[EAM (force field)] Pt3AgAu (Cm): bulk modulus K = 205 GPa
[r2SCAN] CsPbBiCl6 (P312), (11-20) surface plane, 11.0 Å slab: conduction band minimum below the vacuum level = 3.62 eV
[PBEsol+DMFT] Zr2CoS4 (Cm), (010) surface, 5.4 Å film: highest long-lived on-site d-electron moment in the paramagnetic (PM) phase = 1.639 Bohr magnetons, largest instantaneous d-shell magnetic moment = 1.870 Bohr magnetons
[PBEsol] Cu2HgGeS3Se (Cm), Te atom occupying a Se lattice site, 1 in every 4 substituted: substitutional energy = 0.53 eV
[optB88-vdW] ordered Ba0.5Sr0.5PdZn (P-3m1), Mg atom occupying a Zn lattice site, 1 in every 8 substituted: N(E) within ~0.4 eV of E_F = 0.415 states/eV per atom
[r2SCAN+rVV10] PtTa2Te6 (C2/m): ΔH_f = -0.38 eV per atom
[PBEsol+DMFT] VMnRuZn (F-43m), Pd atom occupying a Ru lattice site, 1 in every 8 substituted: highest long-lived on-site d-electron moment in the paramagnetic (PM) phase = 2.263 Bohr magnetons, largest instantaneous d-shell magnetic moment = 2.827 Bohr magnetons
[PBEsol] Ga5AlAs4Sb2 (P3m1), Bi substituting for Sb (next to 4 Ga), 1 in 8: substitutional energy = 0.53 eV
[PBEsol] AgCuAl3 (I4mm), neutral missing Cu atom, 45-atom simulation cell (remark: doubtful): N(E) within ~0.4 eV of E_F = 0.341 states/eV per atom
[HSE06] Ti4Co5Cu (P4/mmm): calculated energy band gap = 0.00 eV
[vdW-DF3-opt2] CaAuAs, (11-20)-oriented film, around 11 Å in thickness, indices relative to the ordered structure's axes (remark: doubtful): work function Φ = 4.07 eV
[PET-OMat-S (machine-learned potential)] D019 WIr3 (P63/mmc), (10-11) surface, 12.9 Å film: specific surface energy = 3.12 J/m^2
[r2SCAN] Mg2Au9Ag (P4/mmm), neutral Ag vacancy, 48-atom cell: average outward relaxation of the first-neighbor shell around the defect = -0.056 angstrom, displacement d_max of the most displaced host atom = 0.068 angstrom
[r2SCAN] In3Se2 (R-3m), S atom occupying a Se lattice site, 1 in every 14 substituted: cell parameter a = 4.090 angstrom, c = 27.80 angstrom, avg. dopant–NN distance (6 neighbors) = 2.908 angstrom, atomic volume change ΔΩ/Ω_0 = -0.504 %
[r2SCAN] Y3CoTe (P2_1/m), (110) surface plane, 10.4 Å slab: N(E) within ~0.2 eV of E_F = 0.860 states/eV per atom
[PBEsol] Cu2GaAsSe4 (I-42m): ΔH_f = -0.19 eV per atom